Computed values

scalar-relativistic r²SCAN run on free pair of neutral niobium and lanthanum atoms, lowest electronic state found, spin-unrestricted (remark: spin-contaminated, so the true ground state's may differ) finished: net number of unpaired electrons at 1.4 Å = 0.00, net number of unpaired electrons at 1.5 Å = 0.00, net number of unpaired electrons at 1.6 Å = 0.00, net number of unpaired electrons at 1.8 Å = 0.00, net number of unpaired electrons at 2 Å = 0.00, net number of unpaired electrons at 2.2 Å = 2
scalar-relativistic PBE0 run on free pair of neutral helium and ruthenium atoms, lowest electronic state found, spin-unrestricted (remark: unlike r2SCAN's) finished: net number of unpaired electrons at 0.125 Å = 0.00, net number of unpaired electrons at 0.15 Å = 0.00
scalar-relativistic PBE0 run on an isolated pair of neutral Nb and Ir atoms, lowest electronic state found, spin-unrestricted (remark: unlike r2SCAN's) finished: net number of unpaired electrons at 0.35 Å = 2, net number of unpaired electrons at 0.6 Å = 2, net number of unpaired electrons at 1.2 Å = 2
scalar-relativistic MP2 run on free pair of neutral sulfur and rhenium atoms, lowest electronic state found, spin-unrestricted (remark: unlike r2SCAN's) finished: net number of unpaired electrons at 1.8 Å = 1
scalar-relativistic r²SCAN run on free pair of neutral titanium and chromium atoms, lowest electronic state found, spin-unrestricted (remark: spin-contaminated, so the true ground state's may differ) finished: net number of unpaired electrons at 1.6 Å = 2, net number of unpaired electrons at 1.8 Å = 2
scalar-relativistic MP2 run on free pair of neutral fluorine and argon atoms, lowest electronic state found, spin-unrestricted (remark: unlike r2SCAN's) finished: net number of unpaired electrons at 0.1 Å = 3
scalar-relativistic r²SCAN run on free pair of neutral vanadium and technetium atoms, lowest electronic state found, spin-unrestricted finished: net number of unpaired electrons at 0.25 Å = 0.00, net number of unpaired electrons at 0.3 Å = 2, net number of unpaired electrons at 0.35 Å = 2, net number of unpaired electrons at 0.4 Å = 2, net number of unpaired electrons at 0.6 Å = 2, net number of unpaired electrons at 0.7 Å = 0.00
scalar-relativistic r²SCAN run on isolated neutral Sb–Sb atom pair, lowest electronic state found, spin-unrestricted finished: net number of unpaired electrons at 1.4 Å = 0.00, net number of unpaired electrons at 1.5 Å = 0.00, net number of unpaired electrons at 1.6 Å = 0.00, net number of unpaired electrons at 1.8 Å = 0.00, net number of unpaired electrons at 2 Å = 0.00, net number of unpaired electrons at 2.2 Å = 0.00
scalar-relativistic r²SCAN run on an isolated pair of neutral B and Ag atoms, lowest electronic state found, spin-unrestricted finished: net number of unpaired electrons at 0.4 Å = 2, net number of unpaired electrons at 0.45 Å = 2, net number of unpaired electrons at 0.5 Å = 2, net number of unpaired electrons at 0.6 Å = 2, net number of unpaired electrons at 0.7 Å = 0.00, net number of unpaired electrons at 0.8 Å = 0.00
scalar-relativistic ωB97M-V run on free pair of neutral lutetium and osmium atoms, lowest electronic state found, spin-unrestricted (remark: unlike r2SCAN's) finished: net number of unpaired electrons at 0.45 Å = 3, net number of unpaired electrons at 0.5 Å = 3
scalar-relativistic CCSD(T) run on free pair of neutral calcium and indium atoms, lowest electronic state found, spin-unrestricted (remark: unlike r2SCAN's) finished: net number of unpaired electrons at 1.1 Å = 1, net number of unpaired electrons at 1.2 Å = 1, net number of unpaired electrons at 1.4 Å = 3, net number of unpaired electrons at 2.6 Å = 1
scalar-relativistic CCSD(T) run on an isolated pair of neutral Mo and Ag atoms, lowest electronic state found, spin-unrestricted (remark: unlike r2SCAN's) finished: net number of unpaired electrons at 0.7 Å = 5, net number of unpaired electrons at 1.2 Å = 1, net number of unpaired electrons at 1.3 Å = 1, net number of unpaired electrons at 1.4 Å = 1
scalar-relativistic r²SCAN run on free pair of neutral carbon and selenium atoms, lowest electronic state found, spin-unrestricted finished: net number of unpaired electrons at 0.9 Å = 0.00, net number of unpaired electrons at 1 Å = 0.00, net number of unpaired electrons at 1.1 Å = 0.00, net number of unpaired electrons at 1.2 Å = 0.00, net number of unpaired electrons at 1.3 Å = 0.00, net number of unpaired electrons at 1.4 Å = 0.00
scalar-relativistic r²SCAN run on free pair of neutral tin and xenon atoms, lowest electronic state found, spin-unrestricted finished: net number of unpaired electrons at 0.35 Å = 2, net number of unpaired electrons at 0.4 Å = 2, net number of unpaired electrons at 0.45 Å = 2, net number of unpaired electrons at 0.5 Å = 2, net number of unpaired electrons at 0.7 Å = 2, net number of unpaired electrons at 0.9 Å = 2
scalar-relativistic r²SCAN run on free pair of neutral osmium and platinum atoms, lowest electronic state found, spin-unrestricted finished: net number of unpaired electrons at 0.45 Å = 0.00, net number of unpaired electrons at 0.5 Å = 2, net number of unpaired electrons at 0.6 Å = 2, net number of unpaired electrons at 0.7 Å = 4, net number of unpaired electrons at 0.8 Å = 4, net number of unpaired electrons at 0.9 Å = 4
scalar-relativistic r²SCAN run on free pair of neutral indium and lead atoms, lowest electronic state found, spin-unrestricted finished: net number of unpaired electrons at 0.9 Å = 1, net number of unpaired electrons at 1 Å = 1, net number of unpaired electrons at 1.1 Å = 1, net number of unpaired electrons at 1.2 Å = 1, net number of unpaired electrons at 1.3 Å = 1, net number of unpaired electrons at 1.4 Å = 1
scalar-relativistic r²SCAN run on free pair of neutral magnesium and yttrium atoms, lowest electronic state found, spin-unrestricted finished: net number of unpaired electrons at 0.5 Å = 1, net number of unpaired electrons at 0.6 Å = 1, net number of unpaired electrons at 0.7 Å = 1, net number of unpaired electrons at 0.8 Å = 1, net number of unpaired electrons at 0.9 Å = 1, net number of unpaired electrons at 1 Å = 3
scalar-relativistic Hartree-Fock run on free pair of neutral chlorine and rhodium atoms, lowest electronic state found, spin-unrestricted (remark: unlike r2SCAN's) finished: net number of unpaired electrons at 0.35 Å = 0.00
scalar-relativistic PBE0 run on free pair of neutral yttrium and tungsten atoms, lowest electronic state found, spin-unrestricted (remark: unlike r2SCAN's) finished: net number of unpaired electrons at 1.8 Å = 3
scalar-relativistic r²SCAN run on an isolated pair of neutral Br and Kr atoms, lowest electronic state found, spin-unrestricted finished: net number of unpaired electrons at 2.2 Å = 1, net number of unpaired electrons at 2.4 Å = 1, net number of unpaired electrons at 2.6 Å = 1, net number of unpaired electrons at 2.8 Å = 1, net number of unpaired electrons at 3 Å = 1
scalar-relativistic PBE0 run on free pair of neutral zirconium and cadmium atoms, lowest electronic state found, spin-unrestricted (remark: unlike r2SCAN's) finished: net number of unpaired electrons at 0.5 Å = 4
scalar-relativistic ωB97M-V run on free pair of neutral zinc and zirconium atoms, lowest electronic state found, spin-unrestricted (remark: unlike r2SCAN's) finished: net number of unpaired electrons at 1.4 Å = 2, net number of unpaired electrons at 1.5 Å = 0.00, net number of unpaired electrons at 1.6 Å = 0.00
scalar-relativistic LDA run on free pair of neutral boron and platinum atoms, lowest electronic state found, spin-unrestricted (remark: unlike r2SCAN's) finished: net number of unpaired electrons at 0.2 Å = 1, net number of unpaired electrons at 0.25 Å = 1
scalar-relativistic r²SCAN run on an isolated pair of neutral C and Tl atoms, lowest electronic state found, spin-unrestricted finished: net number of unpaired electrons at 0.2 Å = 1, net number of unpaired electrons at 0.25 Å = 1, net number of unpaired electrons at 0.3 Å = 1, net number of unpaired electrons at 0.35 Å = 1, net number of unpaired electrons at 0.4 Å = 1, net number of unpaired electrons at 0.45 Å = 1